Task: estimate the DFT (PBEsol) result for Pt diffusion in bulk hcp Ru (remark: the same calculation in r2SCAN missed its lab check).
Answer: Em of the substitutional Pt–Ru vacancy pair 2.51 eV